Calculated properties

## Sn at the Σ3 (112)[1-10] symmetric tilt grain boundary of bcc W, one solute atom per 0.74 nm²
r²SCAN results
remark: this method missed its lab check
ΔE<sub>seg</sub> for the most stable segregation site, bulk W substitutional reference (negative = attractive): -0.46 eV